Simulation summary

At the r2SCAN+rVV10 level, Ru4H3BC12O12 in Cm shows a C–O nearest-neighbor distance of 1.14 Å, a H–B nearest-neighbor distance of 1.36 Å and a Ru–H nearest-neighbor distance of 1.76 Å. At the r2SCAN+rVV10 level, CaNi in No. 194 shows a λ_dip (reflectance) of 580 nm and a reflectivity at the dip wavelength of 41 %. At the r2SCAN+rVV10 level, CsAuSiS3 in No. 12 shows a me* of 0.48 m₀. At the r2SCAN meta-GGA level, Ti3Te in No. 221 shows a ΔEf of -0.3 eV per atom. According to r2SCAN+rVV10, Ca2Al(OH)6I·2H2O in No. 1 has a mean atoms-in-molecules (AIM) basin volume for Ca of 11.6 Å3, a mean atoms-in-molecules (AIM) basin volume for Al of 3.2 Å3, a mean atoms-in-molecules (AIM) basin volume for O of 16.7 Å3, a mean atoms-in-molecules (AIM) basin volume for H of 3.0 Å3 and a mean atoms-in-molecules (AIM) basin volume for I of 51.3 Å3. According to r2SCAN+U+rVV10, K2TlTiCl6 in No. 2 has a mh* along [1−1−1] of 3.3 m₀ and a mh* along [1−11] of 3.6 m₀. According to r2SCAN meta-GGA, ZnIn2Ga9 in No. 123 has a ρλ product along the least favorable axis of 16.8 ×10⁻¹⁶ Ω m². At the HSE06 hybrid DFT level, Ba2AgMoO6 in No. 12 shows a largest magnitude of the magnetisation integrated over one Ag-centred atomic sphere of 0.49 Bohr magnetons and a largest magnitude of the magnetisation integrated over one O-centred atomic sphere of 0.10 Bohr magnetons. According to r2SCAN meta-GGA, Mg4Au2Sn in No. 166 has an unscreened Drude plasma energy of 5.53 eV, a smallest principal Drude plasma energy ħω_p of 5.09 eV, a lowest plasmon energy ħω_pl of 10.87 eV, a plasmonic quality factor −ε1/ε2 at 633 nm of 0.52, a solar absorptance of an opaque sample of 26 % and a T_vis of a 10 nm film of 16 %. At the r2SCAN meta-GGA level, ordered Na1.5Li0.5ZnH4 in No. 164 shows an electron density-of-states effective mass of 1.7 m₀, a Nc at 300 K of 5.4e+19 cm^-3, an energy separation to the next conduction band of 0.35 eV, a mh of 1.2 m₀, a hole DOS effective mass of 4.2 m₀ and a Nv at 300 K of 2.2e+20 cm^-3. According to r2SCAN meta-GGA, CaRhIn6 in No. 123 has a calcium electric field gradient (Vzz) of 1.90 ×10²¹ V/m², a Ca-site field-gradient asymmetry parameter of 0.00, an abs(CQ) for Ca of 1.88 MHz, a highest zero-field quadrupole resonance frequency of the Ca nuclei of 0.402 MHz, a rhodium electric field gradient (Vzz) of -0.99 ×10²¹ V/m² and a Rh-site field-gradient asymmetry parameter of 0.00. At the r2SCAN+rVV10 level, Bi9Sb in No. 8 shows a C11 of 46.7 GPa, a C12 of 35.5 GPa, a C13 of 25.6 GPa, a C22 of 79.6 GPa, a C23 of 14.3 GPa and a C33 of 64.9 GPa.